Computed values

Na2Pt in P63/mmc
functional: DFT (PBEsol)
B0: 34 GPa

BiSc2AlO6 in R3
functional: PET-OMat-S (machine-learned potential)
B0: 159 GPa

Zn2SiGeN4 in Pc
functional: MACE-MPA-0 (machine-learned potential)
B0: 180 GPa

SnTi2PbO6 in No. 123
functional: MACE-MPA-0 (machine-learned potential)
B0: 181 GPa

Sn2ZnNi in No. 164
functional: DFT (PBE)
B0: 73 GPa

wurtzite AlP in P63mc
functional: DFT (PBE)
B0: 83 GPa
measured: AlP (F-43m): bulk modulus = 95 GPa

wurtzite InSb in No. 186
functional: SevenNet-l3i5 (machine-learned potential)
B0: 36 GPa
measured: InSb (F-43m): bulk modulus = 46.5 GPa (300 K, from single-crystal elastic constants)

ZnMg6O7 in No. 12
functional: rigid-ion Morse (force field)
B0: 171 GPa

Cr in No. 229
functional: DFT (PBEsol)
B0: 285 GPa
measured: bulk modulus = 160.2 GPa

ordered In0.5Al1.5O3 in No. 8
functional: DFT (PBE)
B0: 159 GPa

TlCl in No. 225
functional: PET-MAD-S 1.6 (machine-learned potential)
B0: 21 GPa
measured: TlCl (cubic, Pm-3m): bulk modulus = 23.6 GPa (single crystal, 293 K, from single-crystal elastic constants)

HfSn2SiO8 in No. 35
functional: SevenNet-0 (machine-learned potential)
B0: 202 GPa